amorphous InGaZnO$_4$ cooled from the melt at 3 K/ps, O atom (bonded to 2 In and 1 Zn; 3.14 Å from the defect) at an O vacancy holding one H (charge +1; as H on metal; the missing O was bonded to 3 Ga; nearest metals Ga at 1.6 Å, Ga at 2.1 Å, Ga at 2.7 Å, Ga at 2.8 Å and In at 3.3 Å) by r²SCAN (remark: not checked against measurements; a learned potential made the glass; includes a lasting rearrangement of the glass; without the cell's charged background, about 0.2 eV higher per unit of positive charge; with the core hole its sign may differ) -> O 1s binding energy shift without final-state effects, relative to the O average in the defect-free film -0.23 eV, initial-state ΔBE(O 1s) vs. the same atom without the defect -0.36 eV